Computed values

formula, system, theory, remark, mean Bader charge before the modification (lifted surface Ti bonded to 3 S of the added atoms) [e], mean Bader charge after the modification (lifted surface Ti bonded to 3 S of the added atoms) [e], mean length of the intact back bonds to O before the modification (lifted surface Ti bonded to 3 S of the added atoms) [Å], mean length of the intact back bonds to O after the modification (lifted surface Ti bonded to 3 S of the added atoms) [Å]
"initially bare tetragonal SrTiO3(001), TiO2-ended, after replacing 7.4 O per nm² by S", surface area of 1.21 nm² per cell, r2SCAN+rVV10, "a rebuilt layer, which a real surface needn't reach", 2.29, 1.92, 1.863, 1.818